Computed values

Within r²SCAN, Si solute atom at the [001] symmetric tilt Σ5 (310) grain boundary in face-centred cubic Al (replacing aluminum 2.4 Å from the grain-boundary plane, one solute atom for every 1.01 nm²) (remark: this method missed its lab check) is found to have a segregation energy from a substitutional site in bulk Al (negative if bound) of -0.11 eV.